| compound | space group | functional | result |
|---|---|---|---|
| MnIn2SnO6 | R3 | r2SCAN+U | root-mean-square displacement of oxygen along the c axis at 298 K 0.082 Å; rms vibrational amplitude of oxygen in a direction perpendicular to c at 298 K 0.074 Å |
| VMnAs | No. 129 | r²SCAN | root-mean-square displacement of vanadium along the c axis at 298 K 0.061 Å; rms vibrational amplitude of vanadium in a direction perpendicular to c at 298 K 0.082 Å; root-mean-square displacement of manganese along the c axis at 298 K 0.075 Å; rms vibrational amplitude of manganese in a direction perpendicular to c at 298 K 0.098 Å; root-mean-square displacement of arsenic along the c axis at 298 K 0.065 Å; rms vibrational amplitude of arsenic in a direction perpendicular to c at 298 K 0.080 Å |
| La₃MnAlS₇ | No. 173 | r²SCAN | root-mean-square displacement of sulfur along the c axis at 298 K 0.097 Å; rms vibrational amplitude of sulfur in a direction perpendicular to c at 298 K 0.093 Å |
| Rb₄PbBr₆ | No. 167 | r2SCAN+rVV10 | root-mean-square displacement of rubidium along the c axis at 298 K 0.169 Å; rms vibrational amplitude of rubidium in a direction perpendicular to c at 298 K 0.183 Å; root-mean-square displacement of lead along the c axis at 298 K 0.133 Å; rms vibrational amplitude of lead in a direction perpendicular to c at 298 K 0.141 Å; root-mean-square displacement of bromine along the c axis at 298 K 0.167 Å; rms vibrational amplitude of bromine in a direction perpendicular to c at 298 K 0.174 Å |
| ZnBeSe₂ | No. 31 | r²SCAN | RMS atomic displacement (Zn, a axis, 298 K) 0.104 Å; rms displacement of Zn along the b axis at 298 K 0.098 Å; root-mean-square displacement of zinc along the c axis at 298 K 0.104 Å; RMS atomic displacement (Be, a axis, 298 K) 0.101 Å; rms displacement of Be along the b axis at 298 K 0.098 Å; root-mean-square displacement of beryllium along the c axis at 298 K 0.098 Å |
| EuAl2Cl8 | P2/c | r2SCAN+rVV10 | RMS atomic displacement (Eu, a axis, 298 K) 0.178 Å; rms displacement of Eu along the b axis at 298 K 0.134 Å; root-mean-square displacement of europium along the c axis at 298 K 0.165 Å; RMS atomic displacement (Al, a axis, 298 K) 0.171 Å; rms displacement of Al along the b axis at 298 K 0.131 Å; root-mean-square displacement of aluminum along the c axis at 298 K 0.159 Å |
| Ba₂YFe₃O₈ | No. 123 | r2SCAN+U | root-mean-square displacement of barium along the c axis at 298 K 0.079 Å; rms vibrational amplitude of barium in a direction perpendicular to c at 298 K 0.072 Å; root-mean-square displacement of yttrium along the c axis at 298 K 0.071 Å; rms vibrational amplitude of yttrium in a direction perpendicular to c at 298 K 0.067 Å; root-mean-square displacement of iron along the c axis at 298 K 0.077 Å; rms vibrational amplitude of iron in a direction perpendicular to c at 298 K 0.062 Å |
| rankinite (tricalcium disilicate) | - | r²SCAN | RMS atomic displacement (O, a axis, 298 K) 0.098 Å; rms displacement of O along the b axis at 298 K 0.089 Å; root-mean-square displacement of oxygen along the c axis at 298 K 0.095 Å |
| L-LiTa₃O₈ | - | r²SCAN | RMS atomic displacement (Li, a axis, 298 K) 0.154 Å; rms displacement of Li along the b axis at 298 K 0.120 Å; root-mean-square displacement of lithium along the c axis at 298 K 0.142 Å; RMS atomic displacement (Ta, a axis, 298 K) 0.062 Å; rms displacement of Ta along the b axis at 298 K 0.062 Å; root-mean-square displacement of tantalum along the c axis at 298 K 0.062 Å |
| MgMnGe₂O₆ | No. 15 | r2SCAN+U | RMS atomic displacement (Ge, a axis, 298 K) 0.063 Å; rms displacement of Ge along the b axis at 298 K 0.068 Å; root-mean-square displacement of germanium along the c axis at 298 K 0.063 Å; RMS atomic displacement (O, a axis, 298 K) 0.082 Å; rms displacement of O along the b axis at 298 K 0.082 Å; root-mean-square displacement of oxygen along the c axis at 298 K 0.077 Å |
| Al₂SiO₅ | No. 58 | r²SCAN | RMS atomic displacement (Al, a axis, 298 K) 0.070 Å; rms displacement of Al along the b axis at 298 K 0.061 Å; root-mean-square displacement of aluminum along the c axis at 298 K 0.055 Å; RMS atomic displacement (Si, a axis, 298 K) 0.056 Å; rms displacement of Si along the b axis at 298 K 0.051 Å; root-mean-square displacement of silicon along the c axis at 298 K 0.056 Å |
| Ca₂MnN₃ | No. 2 | r²SCAN | RMS atomic displacement (Ca, a axis, 298 K) 0.103 Å; rms displacement of Ca along the b axis at 298 K 0.080 Å; root-mean-square displacement of calcium along the c axis at 298 K 0.081 Å; RMS atomic displacement (Mn, a axis, 298 K) 0.072 Å; rms displacement of Mn along the b axis at 298 K 0.063 Å; root-mean-square displacement of manganese along the c axis at 298 K 0.063 Å |
| Sn(SO4)2·2H2O | P21/c | r2SCAN+rVV10 | RMS atomic displacement (Sn, a axis, 298 K) 0.089 Å; rms displacement of Sn along the b axis at 298 K 0.108 Å; root-mean-square displacement of tin along the c axis at 298 K 0.087 Å; RMS atomic displacement (H, a axis, 298 K) 0.154 Å; rms displacement of H along the b axis at 298 K 0.173 Å; root-mean-square displacement of hydrogen along the c axis at 298 K 0.186 Å |
| HfP₂S₆ | No. 84 | r²SCAN | root-mean-square displacement of hafnium along the c axis at 298 K 0.090 Å; rms vibrational amplitude of hafnium in a direction perpendicular to c at 298 K 0.116 Å; root-mean-square displacement of phosphorus along the c axis at 298 K 0.091 Å; rms vibrational amplitude of phosphorus in a direction perpendicular to c at 298 K 0.113 Å; root-mean-square displacement of sulfur along the c axis at 298 K 0.118 Å; rms vibrational amplitude of sulfur in a direction perpendicular to c at 298 K 0.133 Å |
| stannite-type copper cobalt tin selenide | - | r²SCAN | root-mean-square displacement of copper along the c axis at 298 K 0.132 Å; rms vibrational amplitude of copper in a direction perpendicular to c at 298 K 0.126 Å; root-mean-square displacement of cobalt along the c axis at 298 K 0.102 Å; rms vibrational amplitude of cobalt in a direction perpendicular to c at 298 K 0.103 Å; root-mean-square displacement of tin along the c axis at 298 K 0.099 Å; rms vibrational amplitude of tin in a direction perpendicular to c at 298 K 0.098 Å |
| BaCuFeF7 | Cc | r2SCAN+U | RMS atomic displacement (Ba, a axis, 298 K) 0.102 Å; rms displacement of Ba along the b axis at 298 K 0.096 Å; root-mean-square displacement of barium along the c axis at 298 K 0.107 Å; RMS atomic displacement (Cu, a axis, 298 K) 0.086 Å; rms displacement of Cu along the b axis at 298 K 0.100 Å; root-mean-square displacement of copper along the c axis at 298 K 0.105 Å |
| ScAlCO | No. 166 | r²SCAN | root-mean-square displacement of oxygen along the c axis at 298 K 0.060 Å; rms vibrational amplitude of oxygen in a direction perpendicular to c at 298 K 0.077 Å |
| Dy₃WO₆(BO₃) | No. 173 | r²SCAN | root-mean-square displacement of dysprosium along the c axis at 298 K 0.065 Å; rms vibrational amplitude of dysprosium in a direction perpendicular to c at 298 K 0.067 Å; root-mean-square displacement of tungsten along the c axis at 298 K 0.055 Å; rms vibrational amplitude of tungsten in a direction perpendicular to c at 298 K 0.058 Å; root-mean-square displacement of boron along the c axis at 298 K 0.073 Å; rms vibrational amplitude of boron in a direction perpendicular to c at 298 K 0.070 Å |
| LiRhS2 | P-3m1 | r²SCAN | root-mean-square displacement of lithium along the c axis at 298 K 0.125 Å; rms vibrational amplitude of lithium in a direction perpendicular to c at 298 K 0.164 Å; root-mean-square displacement of rhodium along the c axis at 298 K 0.081 Å; rms vibrational amplitude of rhodium in a direction perpendicular to c at 298 K 0.062 Å; root-mean-square displacement of sulfur along the c axis at 298 K 0.088 Å; rms vibrational amplitude of sulfur in a direction perpendicular to c at 298 K 0.075 Å |
| CaTi2O4-type magnesium aluminate | - | r²SCAN | RMS atomic displacement (Mg, a axis, 298 K) 0.063 Å; rms displacement of Mg along the b axis at 298 K 0.067 Å; root-mean-square displacement of magnesium along the c axis at 298 K 0.098 Å; RMS atomic displacement (Al, a axis, 298 K) 0.058 Å; rms displacement of Al along the b axis at 298 K 0.055 Å; root-mean-square displacement of aluminum along the c axis at 298 K 0.056 Å |
| FrK₂Au₃Bi₂ | No. 166 | r2SCAN+rVV10 | root-mean-square displacement of bismuth along the c axis at 298 K 0.128 Å; rms vibrational amplitude of bismuth in a direction perpendicular to c at 298 K 0.155 Å |
| Ba₄La₂RuSbO₁₂ | No. 12 | r²SCAN | RMS atomic displacement (Ru, a axis, 298 K) 0.059 Å; rms displacement of Ru along the b axis at 298 K 0.060 Å; root-mean-square displacement of ruthenium along the c axis at 298 K 0.058 Å; RMS atomic displacement (Sb, a axis, 298 K) 0.058 Å; rms displacement of Sb along the b axis at 298 K 0.057 Å; root-mean-square displacement of antimony along the c axis at 298 K 0.058 Å |
| NbFeAs | No. 62 | r²SCAN | RMS atomic displacement (As, a axis, 298 K) 0.070 Å; rms displacement of As along the b axis at 298 K 0.066 Å; root-mean-square displacement of arsenic along the c axis at 298 K 0.078 Å |
| KNaSmNbO₅ | No. 129 | r²SCAN | root-mean-square displacement of potassium along the c axis at 298 K 0.221 Å; rms vibrational amplitude of potassium in a direction perpendicular to c at 298 K 0.124 Å; root-mean-square displacement of sodium along the c axis at 298 K 0.093 Å; rms vibrational amplitude of sodium in a direction perpendicular to c at 298 K 0.092 Å; root-mean-square displacement of samarium along the c axis at 298 K 0.085 Å; rms vibrational amplitude of samarium in a direction perpendicular to c at 298 K 0.070 Å |